Calculated properties

RuNi6Pd2 [Immm] by PBEsol+DMFT → largest screened d-shell local moment in the paramagnetic phase 0.589 μ_B, largest instantaneous d-electron local moment 1.643 μ_B, quasi-particle mass in units of the bare band mass 1.996
NiSi2P3 [Cm], Cm-type ordering by PBEsol+DMFT → largest screened d-shell local moment in the paramagnetic phase 0.087 μ_B, largest instantaneous d-electron local moment 0.986 μ_B, quasi-particle mass in units of the bare band mass 1.186